Calculated properties

ordered Sc2MnFeSi1.5Ge0.5 [Pm], +3% (010) biaxial strain by HSE06 → calculated energy band gap 0.0 eV